Computed values

We ran r2SCAN on vanadium pentoxide [#33] and found that its e_33,max is 1.61 C m⁻², its maximum longitudinal piezoelectric coefficient d_33 is 24.3 pC/N, its maximum longitudinal piezoelectric voltage coefficient is 91.9 mV m/N, its maximum shear-mode piezoelectric charge coefficient is 46.6 pC/N, its piezoelectric d coefficient for hydrostatic loading is 20.0 pC/N and its largest squared coupling factor of the longitudinal thickness mode is 12.9 %.

When AlNaSiO₄ [#82] is calculated with PBEsol, the e_33,max is 0.40 C m⁻², the maximum longitudinal piezoelectric coefficient d_33 is 5.8 pC/N, the maximum longitudinal piezoelectric voltage coefficient is 110.4 mV m/N, the maximum shear-mode piezoelectric charge coefficient is 15.7 pC/N, the piezoelectric d coefficient for hydrostatic loading is 0.0 pC/N and the largest squared coupling factor of the longitudinal thickness mode is 3.1 %.

We ran r2SCAN on TiZr₁₁O₂₄ [#1] and found that its e_33,max is 2.07 C m⁻², its maximum longitudinal piezoelectric coefficient d_33 is 7.4 pC/N, its maximum longitudinal piezoelectric voltage coefficient is 32.0 mV m/N, its maximum shear-mode piezoelectric charge coefficient is 13.1 pC/N, its piezoelectric d coefficient for hydrostatic loading is 12.3 pC/N and its largest squared coupling factor of the longitudinal thickness mode is 5.5 %.

When lithium tetrafluoroborate [#20] is calculated with r2SCAN, the e_33,max is 0.20 C m⁻², the largest thin-film transverse piezoelectric coefficient e31,f is 0.21 C m⁻², the highest thin-film figure of merit for energy harvesting (e31,f²/ε) is 1.6 GPa, the piezoelectric d coefficient for hydrostatic loading is 0.0 pC/N and the highest piezoelectric coupling k² for thickness-shear vibration is 16.4 %.

We ran r2SCAN on Ga₂GeS₅ [#44] and found that its e_33,max is 0.14 C m⁻², its maximum longitudinal piezoelectric coefficient d_33 is 3.3 pC/N, its maximum longitudinal piezoelectric voltage coefficient is 39.3 mV m/N, its maximum shear-mode piezoelectric charge coefficient is 9.1 pC/N, its piezoelectric d coefficient for hydrostatic loading is 1.3 pC/N and its largest squared coupling factor of the longitudinal thickness mode is 0.3 %.

We ran r2SCAN on KTiO₄B [#143] and found that its e_33,max is 3.60 C m⁻², its maximum longitudinal piezoelectric coefficient d_33 is 45.0 pC/N, its maximum longitudinal piezoelectric voltage coefficient is 157.5 mV m/N, its maximum shear-mode piezoelectric charge coefficient is 42.8 pC/N, its piezoelectric d coefficient for hydrostatic loading is 31.0 pC/N and its largest squared coupling factor of the longitudinal thickness mode is 53.2 %.